[DFT (r2SCAN)] AgCuScNaCl6 (R3) (remark: doubtful: the cell and its end members may not have kept one structure): ΔH_mix relative to NaScAg2Cl6 (R3) and NaScCu2Cl6 (R3) = 6.918 meV per atom